Calculations on Na3AsSe4 (P-421c) with PBE yield a C13 of 13.29 GPa, a C33 of 30.16 GPa, a C44 of 5.55 GPa, a νH of 0.333, a polycrystalline P-wave velocity of 2.803 km s⁻¹ and a shear sound speed (polycrystalline) of 1.401 km s⁻¹.
Calculations on FeNi2 (I4/mmm, #139) with PBEsol yield a C13 of 176.1 GPa, a C33 of 313.2 GPa, a C44 of 142.7 GPa and a largest atomic spin magnetic moment of 2.531 Bohr magnetons.
With PBEsol, we obtain for Cd5S2Se2Te (I-4m2) a C13 of 47.09 GPa, a C33 of 62.53 GPa, a C44 of 22.37 GPa, a νH of 0.366, a polycrystalline P-wave velocity of 3.699 km s⁻¹ and a shear sound speed (polycrystalline) of 1.702 km s⁻¹.
With PBEsol, we obtain for In2Ga2AlP5 (R3m, #160) a C13 of 41.07 GPa, a C33 of 153.7 GPa, a C44 of 35.64 GPa, a νH of 0.273, a Vickers hardness (empirical model) of 6.171 GPa and a polycrystalline P-wave velocity of 5.637 km s⁻¹.
Calculations on BiSbSeTe2 (R3m, #160) with RPBE+D3 yield a C13 of 17.97 GPa, a C33 of 29.40 GPa, a C44 of 22.65 GPa and a νH of 0.229.
With PBEsol, we obtain for RuIrZnSn (P4mm, #99) a C13 of 159.9 GPa, a C33 of 331.0 GPa, a C44 of 95.59 GPa, a νH of 0.320, a polycrystalline P-wave velocity of 4.975 km s⁻¹ and a shear sound speed (polycrystalline) of 2.561 km s⁻¹.
Calculations on Ga5PAs4 (R3m, #160) with PBE yield a C13 of 28.03 GPa, a C33 of 135.3 GPa, a C44 of 37.81 GPa, a νH of 0.227, a Vickers hardness (empirical model) of 6.413 GPa and a polycrystalline P-wave velocity of 4.966 km s⁻¹.
With PBEsol, we obtain for WGeSi (I4mm) a C13 of 103.1 GPa, a C33 of 455.8 GPa and a C44 of 177.7 GPa.